Hf–Si–N–O glass (18.2 at.% Hf, 18.2 at.% Si, 18.2 at.% N and 45.5 at.% O), V<sub>N</sub> / HSE06 (remark: this method missed its lab check in oxides; a learned potential made the glass; only 2 of 6 sites gave a value) / standard deviation over sites of the vertical charge transition level above the VBM, charge 0 to -1: 0.06 eV